Calculated properties

Ir_1 on Al(110) by transition-state theory on RPBE (remark: the same calculation in r2SCAN+rVV10 missed its lab check on barriers; the adatom is metastable, as it's lower once it enters or rearranges the surface; the prefactor is assumed, and may be tenfold off) -> rate per path of exchange with a surface atom (25 °C) 280000 s⁻¹, rate per path of exchange with a surface atom (100 °C) 1e+07 s⁻¹, rate per path of exchange with a surface atom (250 °C) 7e+08 s⁻¹, rate per path of exchange with a surface atom (400 °C) 7.8e+09 s⁻¹
Ni_1 on Au(100) by transition-state theory on r2SCAN+rVV10 (remark: this method missed its lab check on barriers; the prefactor is assumed, and may be tenfold off) -> rate per path of exchange with a surface atom (25 °C) 1.6e+08 s⁻¹, rate per path of exchange with a surface atom (100 °C) 1.2e+09 s⁻¹, rate per path of exchange with a surface atom (250 °C) 1.3e+10 s⁻¹, rate per path of exchange with a surface atom (400 °C) 4.8e+10 s⁻¹
isolated Ag adatom on Cu(110) under 1.5% biaxial tensile strain by transition-state theory on RPBE with r2SCAN+rVV10's prefactor (remark: not checked against measurements; the prefactor is assumed, and may be tenfold off) -> rate per path of exchange with a surface atom (25 °C) 94000 s⁻¹, rate per path of exchange with a surface atom (100 °C) 2.7e+06 s⁻¹, rate per path of exchange with a surface atom (250 °C) 1.2e+08 s⁻¹, rate per path of exchange with a surface atom (400 °C) 1e+09 s⁻¹
single adsorbed palladium atom on a pseudomorphic palladium double layer supported on Mo(110) by transition-state theory on r2SCAN+rVV10 (remark: not checked against measurements; the adatom is partly embedded, or the surface buckles under it; probably depends on the cell's size; the added element's arrangement is assumed; the prefactor is assumed, and may be tenfold off) -> rate per path of exchange with a surface atom (25 °C) 5.7e-05 s⁻¹, rate per path of exchange with a surface atom (100 °C) 0.13 s⁻¹, rate per path of exchange with a surface atom (250 °C) 860 s⁻¹, rate per path of exchange with a surface atom (400 °C) 110000 s⁻¹
Co_1 on Ni(100) by transition-state theory on RPBE (remark: the same calculation in r2SCAN+rVV10 missed its lab check on barriers; the prefactor is assumed, and may be tenfold off) -> rate per path of exchange with a surface atom (25 °C) 0.00013 s⁻¹, rate per path of exchange with a surface atom (100 °C) 0.27 s⁻¹, rate per path of exchange with a surface atom (250 °C) 1700 s⁻¹, rate per path of exchange with a surface atom (400 °C) 210000 s⁻¹
single adsorbed nickel atom on a pseudomorphic nickel double layer supported on Ru(0001) by transition-state theory on r2SCAN+rVV10 (remark: not checked against measurements; a lower route may have been missed; it's partly embedded in the top layer; the added element's arrangement is assumed; the prefactor is assumed, and may be tenfold off; only a scale, as the barrier is under 3 kT) -> rate per path of exchange with a surface atom (250 °C) 6.5e+11 s⁻¹, rate per path of exchange with a surface atom (400 °C) 1.6e+12 s⁻¹
Re_1 on W(100) by transition-state theory on r2SCAN+rVV10 (remark: this method missed its lab check on barriers; the slab's magnetism may be an artefact; the prefactor is assumed, and may be tenfold off) -> rate per path of exchange with a surface atom (25 °C) 7.8e-25 s⁻¹, rate per path of exchange with a surface atom (100 °C) 1.8e-17 s⁻¹, rate per path of exchange with a surface atom (250 °C) 4.3e-09 s⁻¹, rate per path of exchange with a surface atom (400 °C) 0.00019 s⁻¹
Au_1 on Pd(100) by transition-state theory on PBEsol (remark: the same calculation in r2SCAN+rVV10 missed its lab check on barriers; the prefactor is assumed, and may be tenfold off) -> rate per path of exchange with a surface atom (25 °C) 5e-05 s⁻¹, rate per path of exchange with a surface atom (100 °C) 0.11 s⁻¹, rate per path of exchange with a surface atom (250 °C) 710 s⁻¹, rate per path of exchange with a surface atom (400 °C) 92000 s⁻¹
Co self-adatom on Co(0001) with 25 at.% Sb in the outermost layer by transition-state theory on r2SCAN+rVV10 with RPBE's prefactor (remark: not checked against measurements; the adatom is metastable, as it's lower once it enters or rearranges the surface; the program warned about an electronic state; the added element's arrangement is assumed; the prefactor is assumed, and may be tenfold off) -> rate per path of exchange with a surface atom (25 °C) 0.011 s⁻¹, rate per path of exchange with a surface atom (100 °C) 8.3 s⁻¹, rate per path of exchange with a surface atom (250 °C) 16000 s⁻¹, rate per path of exchange with a surface atom (400 °C) 1e+06 s⁻¹
a single Pt adatom on Ag(110) by transition-state theory on RPBE with r2SCAN+rVV10's prefactor (remark: the same calculation in r2SCAN+rVV10 missed its lab check on barriers; the adatom is metastable, as it's lower once it enters or rearranges the surface; the prefactor is assumed, and may be tenfold off) -> rate per path of exchange with a surface atom (25 °C) 1.9e+08 s⁻¹, rate per path of exchange with a surface atom (100 °C) 1.2e+09 s⁻¹, rate per path of exchange with a surface atom (250 °C) 1e+10 s⁻¹, rate per path of exchange with a surface atom (400 °C) 3.3e+10 s⁻¹
a single Co adatom on Ta(110) with Mg in a quarter of its top layer by transition-state theory on RPBE with r2SCAN+rVV10's prefactor (remark: not checked against measurements; functionals disagree on its spin; the added element's arrangement is assumed; the prefactor is assumed, and may be tenfold off) -> rate per path of exchange with a surface atom (25 °C) 1.6e-06 s⁻¹, rate per path of exchange with a surface atom (100 °C) 0.0086 s⁻¹, rate per path of exchange with a surface atom (250 °C) 150 s⁻¹, rate per path of exchange with a surface atom (400 °C) 34000 s⁻¹
a single Ti adatom on Ir(110) by transition-state theory on PBEsol (remark: the same calculation in r2SCAN+rVV10 missed its lab check on barriers; the prefactor is assumed, and may be tenfold off) -> rate per path of exchange with a surface atom (25 °C) 0.0014 s⁻¹, rate per path of exchange with a surface atom (100 °C) 1.6 s⁻¹, rate per path of exchange with a surface atom (250 °C) 4800 s⁻¹, rate per path of exchange with a surface atom (400 °C) 410000 s⁻¹
Cr_1 on Pt(100) by transition-state theory on r2SCAN+rVV10 (remark: this method missed its lab check on barriers; the prefactor is assumed, and may be tenfold off) -> rate per path of exchange with a surface atom (25 °C) 210 s⁻¹, rate per path of exchange with a surface atom (100 °C) 24000 s⁻¹, rate per path of exchange with a surface atom (250 °C) 5.5e+06 s⁻¹, rate per path of exchange with a surface atom (400 °C) 1.1e+08 s⁻¹